* tricarbonyl(1,3-cyclohexadiene)ruthenium adsorbed on Co(0001), with a full layer of H in fcc hollows, adsorbed as the whole molecule, 1.19 per square nanometre: r²SCAN+rVV10 shortest nonbonded distance from adsorbate H to surface Co 2.95 Å